First-principles data

compound, space group, system, method, remark, result
rhombohedral Rb3Ag3Sb2, R-3m, -, LDA, -, mean electron effective mass 0.25 electron masses
MgScTiCSn, Pmmm, +2.25% uniaxial strain along [010], r²SCAN, -, lattice constant a 4.261 Å; lattice constant b 4.457 Å; lattice constant c 4.499 Å; density 4.817 g/cm³; mean distance to the nearest neighbour 2.364 Å; shortest distance from Ti to its first shell of neighbours 2.131 Å
hexagonal ordered Si0.5Ge0.5, P-6m2, -, RPA@r²SCAN, -, formation energy 0.02 eV per atom
hexagonal CrS, P6_3/mmc, -, BEEF-vdW, not the ground state; doubtful, mean Fermi velocity 3.291 10⁵ m/s